mTASK gives CsRbPtH4 (I-4m2) an electron effective mass of 0.88 m_0.
PBEsol predicts that In6WO12 (R-3) (under uniaxial strain of +3.6% in the [0001] direction) has an electron effective mass of 0.23 m_0.
OFR2 gives LiH3NI (P21) an electron effective mass of 0.40 m_0.
In experiments on unstrained SiC (6H, P63mc), the electron mass is 0.61 m_e. GLLB-SC gives 6H-carborundum (P6_3mc) (+1.8% shear deformation between [11-20] and [1-100]) an electron effective mass of 0.55 m_0.
r2SCAN gives BaHfSb2O8 (C2/m) (-0.75% biaxial strain parallel to (001)) an electron effective mass of 0.48 m_0.
TPSS gives MgSnPSb (I212121) (on the lattice of MgSnPAs) an electron effective mass of 0.18 m_0.
MS0 gives YAlCO (R-3m) (under uniaxial strain of -2.4% in the [11-20] direction) an electron effective mass of 0.40 m_0.
r2SCAN predicts that KInAs (C2/m) (on the lattice of RbInAs) has an electron effective mass of 0.19 m_0.
PBEsol gives indium sulphide (Cc) (under uniaxial strain of -3% in the [010] direction) an electron effective mass of 0.20 m_0.
PBEsol gives rosiaite (lead metaantimonate) (-1.5% biaxial strain parallel to (0001)) an electron effective mass of 0.38 m_0.
HSE06 predicts that La3YSc2O9 (P3m1) has an electron effective mass of 1.28 m_0.
r2SCAN predicts that BaCaScNbO6 (R3) (remark: doubtful) has an electron effective mass of 1.59 m_0.
rVV10 predicts that C14N2H6SeO (P1) (remark: doubtful) has an electron effective mass of 0.52 m_0.
PBEsol+D3 predicts that ordered SrSe0.25Te0.75 (Cmmm) (under uniaxial strain of -1.2% in the [100] direction) (remark: doubtful) has an electron effective mass of 0.35 m_0.
MGGAC gives Mg5HgS4Se2 (P3m1) (-3% biaxial strain parallel to (11-20)) an electron effective mass of 0.32 m_0.
TASK gives H4CuO2Cl2 (Pmna) (at 7.5 GPa) (remark: doubtful) an electron effective mass of 1.97 m_0.
vdW-DF gives Cs3NbO4 (Imm2) (+1.5% biaxial strain in the (001) plane) an electron effective mass of 0.53 m_0.
r2SCAN gives MgTlO6I (P312) an electron effective mass of 0.23 m_0.
GLLB-SC predicts that SnMgSeTe (P6_3mc) (remark: doubtful) has an electron effective mass of 0.37 m_0.
r2SCAN gives SrSnSe2 (Pmc2_1) an electron effective mass of 0.17 m_0.
rVV10 predicts that C4H12Ag2N4O8Pt (P2_1/c) has an electron effective mass of 1.78 m_0.
r2SCAN predicts that SrCu2O2 (I4_1/amd) (under uniaxial strain of +0.75% in the [110] direction) has an electron effective mass of 0.34 m_0.
LDA gives C6H6O7 (P2_12_12_1) (under an applied pressure of 1.5 GPa) (remark: doubtful) an electron effective mass of 5.33 m_0.
SCAN gives Li2GeCl4 (I4/mmm) (on the lattice of Li2GeBr4) an electron effective mass of 0.30 m_0.
HSE06 gives Rb2SiH6 (Fm-3m) (-3% biaxial strain parallel to (111)) an electron effective mass of 0.44 m_0.
GLLB-SC gives SrCaSnPbTe4 (P2/m) (under uniaxial strain of +3% in the [010] direction) an electron effective mass of 0.24 m_0.
BEEF-vdW predicts that periodobenzene (P2_1/c) has an electron effective mass of 0.69 m_0.
r2SCAN+rVV10 predicts that Pb2CaB6O12 (R-3) (-2.25% biaxial strain in the (0001) plane) has an electron effective mass of 1.91 m_0.
r2SCAN gives Rb4MoS4 (P-43m) (+3.6% shear strain between [110] and [001]) (remark: doubtful) an electron effective mass of 1.29 m_0.
PBEsol predicts that Au2GeSe3 (Cc) has an electron effective mass of 0.29 m_0.
TASK predicts that Ga4Al3SbAs6 (R3m) has an electron effective mass of 0.09 m_0.
r2SCAN+rVV10 gives KMgBiI6 (P312) (+1.5% biaxial strain parallel to (0001)) an electron effective mass of 0.93 m_0.